Simulation summary

* Ga substituting for As near the interface of Al2O3 on In0.5Ga0.5As(110), 5.1 Å into the In0.5Ga0.5As from interface 1, the upper (110) face of In0.5Ga0.5As against Al2O3, at a site bonded to 2 Ga + 2 In: HSE06 hybrid DFT (remark: one site in one model; one charge is only metastable; this method missed its lab check) transition level above valence band of In0.5Ga0.5As (+2/+1) -0.27 eV, transition level below conduction band of In0.5Ga0.5As (+2/+1) 0.79 eV, transition level above valence band of amorphous Al2O3 (+2/+1) 3.78 eV, transition level below conduction band of amorphous Al2O3 (+2/+1) 1.66 eV, transition level above valence band of In0.5Ga0.5As (+1/0) -0.10 eV, transition level below conduction band of In0.5Ga0.5As (+1/0) 0.62 eV